At the hybrid DFT (HSE06) level, Ta2NbMo3 (No. 166) (remark: doubtful: it includes the strain energy of another functional's geometry) shows a ΔH_f of -0.01 eV/atom.
According to DFT (r2SCAN), ScPdSi (P-6m2) has a D(E) averaged from about 0.4 eV below to about 0.4 eV above E_F of 0.383 states/eV per atom, a free-carrier plasma energy averaged over all directions of 3.916 eV, an intraband plasma frequency ω_p (E ∥ ab) of 3.445 eV, a free-carrier plasma energy in the c direction of 4.719 eV, an orientationally averaged ρλ figure of merit of 18.27 10⁻¹⁶ Ω m² and a ρ_0λ within the basal plane of 24.19 10⁻¹⁶ Ω m².
According to PET-OMat-S (machine-learned potential), BeZn3S4 (P-43m) has a ΔH_f of -0.86 eV/atom.
At the r2SCAN+D4 level, Cd3ZnS3Te (P3m1) (+1.5% biaxial strain in the (0001) plane) shows a strain energy E_s of 3.137 meV per atom and a mean biaxial stress (tension positive) of 1.280 GPa.